Computed values

## 3-layer stack of BN in Ab Bc Ab stacking, stacking order: bottom → top, anions: uppercase, applied field: D/ε0 out of plane, positive direction: up, geometry: fixed, step: top vacuum − bottom vacuum, bare field drop: excluded
r2SCAN+rVV10 results
remark: not checked against measurements
potential step at an applied field of -2 V/nm: -1234.8 mV
potential step at an applied field of -1 V/nm: -617.4 mV
potential step at an applied field of -0.4 V/nm: -247.0 mV
potential step at an applied field of 0 V/nm: 0.0 mV
potential step at an applied field of 0.4 V/nm: 247.0 mV
potential step at an applied field of 1 V/nm: 617.5 mV